According to HSE06@PBE, tetragonal SnK2Cl6 (P4/mnc, tetragonal) (on the lattice of K2SnBr6) has a calculated lowest direct bandgap of 4.223 eV.
According to rev-vdW-DF2, hexagonal BP (P-6m2, hexagonal) has an enthalpy of formation of -0.02 eV atom⁻¹. Measurements on BP (cubic, F-43m) find a formation enthalpy of -27.6 kcal/mol (298 K).
According to PBE0, tetragonal Ca6As2Cl3Br3 (P-4m2, tetragonal) has a calculated lowest direct bandgap of 3.258 eV.
At the DFT-PBEsol level, tetragonal Ti2SrPbO6 (P4mm, tetragonal) (-3% uniaxial strain along [110]) shows a strain energy Es of 8.955 meV/atom and a longitudinal stress in uniaxial tension (+) or compression (−) of -7.765 GPa.